Computed values

WPd2 [Immm], neutral Pd vacancy, 27-atom cell, Pd-rich; PET-OMat-S (machine-learned potential); E_form: 2.61 eV
Ta2NbSb [P42/mmc], neutral missing Nb atom, 32-atom supercell, elemental reference states; rev-vdW-DF2 (remark: doubtful: it includes the strain energy of another functional's geometry); E_form: 2.50 eV